Calculations on the gas-phase reaction of RhCl(CO) with N$_{2}$H$_{4}$ giving the oxidative-addition product Rh(NH$_{2}$)$_{2}$Cl(CO) with transition-state theory with Eckart tunneling on CCSD(T)//ωB97X-D3(BJ) (remark: the same calculation in ωB97M-V missed its lab check on rates; part of the path wasn't followed, so the barrier may be higher; needs a change of spin, so may be far slower; a far lower saddle may exist; may be far slower at low pressure; another path may be far faster; its basis overbinds saddles with such heavy atoms, so the barrier is probably too low) yield a log10 of the high-pressure-limit rate constant (cm³ molecule⁻¹ s⁻¹) for the triplet pathway at 100 °C of -19.8, a log10 of the high-pressure-limit rate constant (cm³ molecule⁻¹ s⁻¹) for the triplet pathway at 200 °C of -18.5, a log10 of the high-pressure-limit rate constant (cm³ molecule⁻¹ s⁻¹) for the triplet pathway at 300 °C of -17.5 and a log10 of the high-pressure-limit rate constant (cm³ molecule⁻¹ s⁻¹) for the triplet pathway at 400 °C of -16.8. Calculations on P42/nmc tetragonal ZrO$_{2}$, Sr on 3.12% of cation sites, compensating O vacancies on 1.56% of O sites (epitaxially strained to the (111) plane of the polar phase at -3% biaxial strain, in its own lowest-energy orientation, single Zr$_{31}$SrO$_{63}$ SQS) with LDA (remark: not checked against measurements; the tetragonal cell is distorted, and is tetragonal only on average) yield a calculated bandgap (counting any defect levels) of 4.01 eV. Calculations on the reaction SbF$_{2}$(g) → SbF(g) + F(g) with r2SCAN-D4//ωB97X-D3(BJ) (remark: not checked against measurements) yield an energy required to break the bond at T = 0 K of 4.53 eV. With r2SCAN-D4/SMD//B3LYP-D4, we obtain for aq. HO$_{2}$⁻ oxidation of SiH$_{2}$F-SiH$_{3}$ (Si-Si bond, Si cluster model) (3 more waters included explicitly, 1 mol dm⁻³ etchant, oxidation proceeds stepwise) (remark: this method missed its lab check) a ΔG‡ at 25 °C (maximum rise in G from the reactants or any prior minimum) of 17.1 kJ mol⁻¹ and a per-bond log10 TST rate (rate in s⁻¹) for 1 M etchant at T = 25 °C of 9.8. Calculations on a Rh$_{\mathrm{Zr}}$ center in m-ZrO$_{2}$ (total magnetic moment 1 μB for q = -2 and 0 μB for q = -3) with r2SCAN (remark: one charge is never the lowest (negative U); the host also self-traps holes; such energies were too low in their lab check) yield a vertical emission energy for radiative hole capture at charge state -3 of 2.33 eV and a vertical absorption energy for exciting a valence band electron to the defect at charge -2 of 3.95 eV. With r2SCAN-D4/SMD//B3LYP-D4 with no outer waters, we obtain for the aqueous conversion of [Fe(C2H8N2)(H2O)4]²⁺ (octahedral, quintet, ligand bound by 2 amine N) to [Fe(C2H8N2)(H2O)5]²⁺ (octahedral, quintet, ligand bound by 1 amine N) (balanced by liquid water; ligand, in any protonation state: ethylenediamine) (remark: not checked against measurements) a Gibbs energy change under standard-state conditions at 25 °C of 30.5 kJ mol⁻¹. With B2GP-PLYP-D3(BJ)//ωB97X-D3(BJ), we obtain for gaseous Ru(allyl)Cl(CO) (name: (allyl)(carbonyl)chlororuthenium) (remark: not checked against measurements) a VIE of 8.69 eV, an adiabatic IE of 8.46 eV, an electron affinity at the fixed neutral geometry of 0.68 eV, an AEA of 1.59 eV and a vertical detachment energy of the anion of 3.12 eV. With HSE06 on r2SCAN+rVV10 geometries, we obtain for a free-standing (110) film of 3 cation layers cut from zinc blende (F-43m) GaN (Miller indices referred to a 4.5 × 4.5 × 4.5 Å cell, clean surface) (remark: not checked against measurements; the k-mesh can miss a band edge) an energy from the valence band maximum to the vacuum level (average of both surfaces) of 6.21 eV, an E$_{vac}$ − E$_{CBM}$ averaged over both faces of 3.83 eV and a calculated bandgap (counting any surface states) of 2.38 eV. Calculations on SiMe3(OEt) adsorbed on dried amorphous SiO2, with strained, exposed Si and 1.4 free OH per nm² (intact molecule, surface coverage 0.69 nm^-2) with r2SCAN+rVV10 (remark: one small patch, and a learned potential made the glass; the surface is metastable, as it has a lower form) yield a shortest bond length between an O atom of the adsorbate and an Si atom of the surface of 1.81 Å, a largest change in Si-O bond length on adsorption of 0.096 Å, a largest change in C-O bond length on adsorption of 0.070 Å and a largest change in Si-C bond length on adsorption of -0.018 Å. With HSE06, we obtain for polar orthorhombic (Pca2_1) Hf$_{0.5}$Zr$_{0.5}$O$_{2}$, La on 6.25% of cation sites, compensating O vacancies on 1.56% of O sites, uncompensated O vacancies on 1.56% of O sites (fully relaxed (zero stress), one Hf$_{15}$Zr$_{15}$La$_{2}$O$_{62}$ SQS realization, single ferroelectric domain, Voigt axes 1 ∥ long lattice vector and 3 ∥ P counted from fluorite) (remark: not checked against measurements) a stiffness coefficient C44 of 88 GPa, a stiffness coefficient C55 of 74 GPa and a stiffness coefficient C66 of 108 GPa. Calculations on the reaction RuCp2 → C10H9Ru* + H* (by C-H scission; RuCp2 = bis(cyclopentadienyl)ruthenium) on clean molybdenum (110) surface (surface cell area 1.12 nm², p = 10 Pa) with transition-state theory on r2SCAN+rVV10 (remark: this method missed its lab check on sticking probabilities; crowded by its periodic images; the adsorbed molecule has a nearly broken bond) yield an Arrhenius activation energy of the reaction from the adsorbed state at 250 °C of 0.49 eV, a log10 of the prefactor of the reaction from the adsorbed state in s⁻¹ at 250 °C of 12.4 and a log10(k/s⁻¹) from the adsorbed state at 250 °C of 7.7. Calculations on wurtzite-structure GaN with 25% of its cation sites occupied by B (stress-free, one Ga$_{36}$B$_{12}$N$_{48}$ SQS, homogeneous ferroelectric reversal along the path through the layered-hexagonal nonpolar reference) with r2SCAN+rVV10 (remark: not checked against measurements) yield a ferroelectric switching barrier of 351.1 meV per formula unit and an end-point energy difference of the switching path (final minus initial) at fixed dopant arrangement of -0.7 meV per formula unit. Calculations on Co(CO)3(NO) adsorbed on bare Co(0001) (coverage 1.19 per nm², intact) with r2SCAN+rVV10 yield a distortion energy of the surface on adsorption of 0.33 eV, a molecular deformation energy on adsorption of 1.98 eV, an adsorbate-surface interaction energy relative to the deformed fragments of -4.99 eV and an adsorption energy contribution from nonlocal vdW correlation of -0.70 eV. With LAK on r2SCAN geometries, we obtain for an O atom (bonded to 1 In, 1 Ga and 2 Zn; to 1 In and 2 Zn without the defect; 3.22 Å from the defect) at an O vacancy holding two H (charge +2; as one H on metal and a hydroxyl; the missing O was bonded to 3 In and 1 Zn; nearest metals In at 2.0 Å, Zn at 2.1 Å, In at 2.3 Å, In at 2.7 Å and Ga at 3.1 Å) in amorphous InGaZnO_x (In/Ga/Zn molar ratio 4/2/3) (remark: such values missed their lab check; a learned potential made the glass) a C_Q (e²qQ/h) of ¹⁷O of -1.03 MHz. With harmonic transition-state theory on RPBE//rev-vdW-DF2, we obtain for CH$_{3}$Cl(ads) → CH$_{3}$(ads) + Cl(ads) on the Ir(111) surface (remark: a stray imaginary mode, so a lower structure may lie near; the program warned about an electronic state; the reactant is unbound in this method, so this means little) a log10 of the forward rate constant in s⁻¹ at 200 °C of 0.5, a log10 of the forward rate constant in s⁻¹ at 300 °C of 2.8 and a log10 of the forward rate constant in s⁻¹ at 400 °C of 4.4. With r2SCAN-D4/SMD//B3LYP-D4 with no outer waters, we obtain for the aqueous conversion of [Zr(OH)2(H2O)6]²⁺ (dodecahedral, singlet) to [Zr(OH)2(H2O)5]²⁺ (pentagonal bipyramidal, singlet) (atom balance closed with H2O(liq)) (remark: not checked against measurements) a Gibbs energy change under standard-state conditions at 25 °C of -5.9 kJ mol⁻¹.